Calculated properties

formula, space group, theory, result
SrLa3Co, Cmmm, r²SCAN, per-atom electron population of the occupied La(5d) states 2.3; mean energy of the filled lanthanum 5d states measured from the Fermi level -1.35 eV; per-atom electron population of the occupied La(4f) states 0.1; mean energy of the filled lanthanum 4f states measured from the Fermi level -1.29 eV; per-atom electron population of the occupied Co(3d) states 7.9; mean energy of the filled cobalt 3d states measured from the Fermi level -1.90 eV
Zr6Fe2Pd, Immm, r²SCAN, per-atom electron population of the occupied Zr(4d) states 3.1; mean energy of the filled zirconium 4d states measured from the Fermi level -1.83 eV; per-atom electron population of the occupied Fe(3d) states 6.9; mean energy of the filled iron 3d states measured from the Fermi level -2.05 eV; per-atom electron population of the occupied Pd(4d) states 9.2; mean energy of the filled palladium 4d states measured from the Fermi level -3.79 eV
Pb3As2Te2S4, R-3m, r²SCAN+rVV10, per-atom electron population of the occupied Te(5s) states 1.9; DOS-weighted average of E − E_VBM over occupied Te 5s states -11.22 eV; per-atom electron population of the occupied Te(5p) states 4.1; DOS-weighted average of E − E_VBM over occupied Te 5p states -2.85 eV; per-atom electron population of the occupied S(3p) states 4.6; DOS-weighted average of E − E_VBM over occupied S 3p states -2.85 eV
Pt5InP, P4/mmm, r²SCAN, per-atom electron population of the occupied P(3p) states 3.5; mean energy of the filled phosphorus 3p states measured from the Fermi level -6.44 eV
HoCr6Ge6, Amm2, r²SCAN, per-atom electron population of the occupied Ho(5d) states 2.3; mean energy of the filled holmium 5d states measured from the Fermi level -3.26 eV; per-atom electron population of the occupied Cr(3d) states 5.1; mean energy of the filled chromium 3d states measured from the Fermi level -2.38 eV; per-atom electron population of the occupied Ge(4s) states 1.4; mean energy of the filled germanium 4s states measured from the Fermi level -9.07 eV
C12H10Br2N2Zn, P-1, r²SCAN+rVV10, per-atom electron population of the occupied C(2p) states 2.8; DOS-weighted average of E − E_VBM over occupied C 2p states -4.77 eV; per-atom electron population of the occupied Br(4p) states 5.7; DOS-weighted average of E − E_VBM over occupied Br 4p states -0.90 eV
Rh3Pt4Cu2, C2/m, r²SCAN, per-atom electron population of the occupied Rh(4d) states 8.2; mean energy of the filled rhodium 4d states measured from the Fermi level -2.75 eV; per-atom electron population of the occupied Pt(5d) states 8.9; mean energy of the filled platinum 5d states measured from the Fermi level -3.68 eV; per-atom electron population of the occupied Cu(3d) states 9.7; mean energy of the filled copper 3d states measured from the Fermi level -2.46 eV
LaNb6Sn6, Immm, r²SCAN, per-atom electron population of the occupied Sn(5s) states 1.3; mean energy of the filled tin 5s states measured from the Fermi level -7.52 eV; per-atom electron population of the occupied Sn(5p) states 2.7; mean energy of the filled tin 5p states measured from the Fermi level -2.62 eV
Ti4CBi2N, P-3m1, r²SCAN, per-atom electron population of the occupied Bi(6p) states 3.4; mean energy of the filled bismuth 6p states measured from the Fermi level -3.66 eV; per-atom electron population of the occupied N(2p) states 4.2; mean energy of the filled nitrogen 2p states measured from the Fermi level -5.40 eV
Li2CeAcSe4, P2/m, r²SCAN+rVV10, per-atom electron population of the occupied Ce(5d) states 1.7; per-atom electron population of the occupied Ce(4f) states 1.2; DOS-weighted average of E − E_VBM over occupied Ce 4f states -0.24 eV; per-atom electron population of the occupied Ac(6d) states 1.9; per-atom electron population of the occupied Ac(5f) states 0.4; DOS-weighted average of E − E_VBM over occupied Ac 5f states -2.44 eV
Ba3Pt4Ga4, Cmcm, r²SCAN, per-atom electron population of the occupied Ga(4p) states 2.3; mean energy of the filled gallium 4p states measured from the Fermi level -3.38 eV
C8H5NO8U, C2/c, r²SCAN+rVV10, per-atom electron population of the occupied N(2p) states 3.5; DOS-weighted average of E − E_VBM over occupied N 2p states -6.63 eV; per-atom electron population of the occupied H(1s) states 0.6; DOS-weighted average of E − E_VBM over occupied H 1s states -6.01 eV; per-atom electron population of the occupied U(6d) states 1.7; DOS-weighted average of E − E_VBM over occupied U 6d states -3.58 eV